DFT results

Crystal & Symmetry & Functional & Enthalpy of formation [eV/atom] \\
\hline
CoPt12Re3 & P4/mmm, #123 & DFT (r2SCAN) & 0.0 \\